Calculated properties

[r²SCAN] ZrSiTe, free-standing 2D crystal, +3% uniaxial strain along a shortest lattice vector: in-plane uniaxial stress (+ tensile, − compressive) = 5.123 N/m